Calculated properties

With PET-OMAD-S (machine-learned potential), we obtain for cubic Sr3AlO (strontium aluminum oxide) (space group Pm-3m, #221) a V/N of 27 Å³/atom.

With OFR2, we obtain for triclinic Be4Zn3CdSe8 (beryllium zinc cadmium selenide) (space group P1, #1) (remark: doubtful: it includes the strain energy of another functional's geometry) an E_f of -0.8 eV atom⁻¹.